With PBEsol ΔSCF on r2SCAN geometries, we obtain for a Ta atom (bonded to 6 O at 1.90 to 2.15 Å and 1 N at 2.81 Å; 2.7 Å into the amorphous Ta2O5 from the electrode's outer plane) in a stack of TiN(001)/a-Ta2O5/TiN(001) MIM structure with 5.2 added oxygen atoms per nm² (remark: atoms' shifts narrowly missed their lab check; one small model of the interface; the shift's zero is unsure by a few tenths of an eV) a Ta 4f binding energy shift relative to the average in amorphous Ta2O5 at 3 to 5.5 Å from the metal of -0.14 eV, an initial-state Ta 4f core-level BE shift (zero at the mean line 3–5.5 Å from the metal in amorphous Ta2O5) of 0.08 eV and a Ta 4f final-state shift vs. the mean BE in a-Ta2O5 at 3–5.5 Å from the metal of -0.22 eV. With r2SCAN ΔSCF, we obtain for the vacancy-Ta pair (V_Sn–Ta_Sn) in rutile SnO2 (charge -3, atom: Ta with 6 O at 1.83 to 2.15 Å, part of the defect) (remark: such values missed their lab check, which had only other elements; the frozen core may make Ta's shifts 10 to 20% too large) a Ta 4f core-level shift with respect to Ta_Sn in the +1 charge state of -2.23 eV, an initial-state contribution to the Ta 4f core-level shift relative to substitutional Ta on the Sn site in charge state +1 of -2.40 eV and a final-state relaxation contribution to the Ta 4f BE shift (reference: Ta on the Sn sublattice at charge +1) of 0.17 eV. Calculations on an interstitial Ta atom (Ta_i) in m-HfO2 (charge +1, atom: Ta with 7 O at 2.08 to 2.40 Å and 3 Hf at 2.57 to 2.83 Å, part of the defect) with HSE06 ΔSCF on r2SCAN geometries (remark: such values missed their lab check, which had only other elements; the frozen core may make Ta's shifts 10 to 20% too large) yield a Ta 4f core-level shift with respect to Ta_Hf in the +1 charge state of -4.82 eV.